According to DFT (PBE), Zn2CdHgSe4 in P-42m has a bulk elastic modulus of 50 GPa. According to PBE+D3(BJ), a sheet of NbSeTe in P63mc (1 layer) has a computed band-gap energy of 0.00 eV. According to DFT (PBEsol), ordered Ta0.25Nb0.75N in P-6m2 has an average DOS within approximately ±0.2 eV of the Fermi level of 0.193 states/eV per atom. According to r2SCAN meta-GGA, the (11-20) surface of tantalum nitride (TaN) in P-6m2 (4.4 Å film) has an average DOS within approximately ±0.2 eV of the Fermi level of 0.945 states/eV per atom. According to r2SCAN+rVV10, the (11-20) surface of RbLiO in P63/mmc (6.8 Å film) has a computed band-gap energy of 1.35 eV. According to DFT (PBEsol), Co substituting for Fe (next to 4 Fe, 2 Ni, 2 Pd and 4 Pt) in Fe3PtPdNi in Amm2 (1 in 18) has a lattice parameter a of 3.686 Å, a unit-cell parameter b of 3.692 Å, a cell length c of 11.00 Å, an average of the 12 shortest interatomic distances from the doping site of 2.605 Å and a relative change in volume per atom of -0.138 %. At the PET-OMat-S (machine-learned potential) level, Sc2Ni2Sn(100) surface in P4/mbm (3.5 Å film) shows a surface energy σ of 1.39 J/m^2. At the DFT (PBE) level, TiNbO4 in Cmmm (remark: doubtful: it includes the strain energy of another functional's geometry) shows a formation energy of -2.75 eV/atom. At the DFT (PBEsol) level, Co4SiGe in Pmc21 shows a formation energy of -0.38 eV/atom. According to DFT (PBE), MnCoP(010) surface in Pnma (6.9 Å film) has an average DOS within approximately ±0.2 eV of the Fermi level of 0.674 states/eV per atom, a DOS spin polarization near EF of -9.49 % and a highest spin magnetic moment among all atomic sites of 3.221 Bohr magnetons. At the DFT-LDA level, the (010) surface of orthorhombic NiGe in Pnma (8.6 Å film) shows a WF of 4.76 eV. At the HSE06 hybrid DFT level, GeSi2N4 in Pm shows a computed largest energy gap near the Fermi level of 5.315 eV and a computed E_gap (HOMO-LUMO) of 5.315 eV.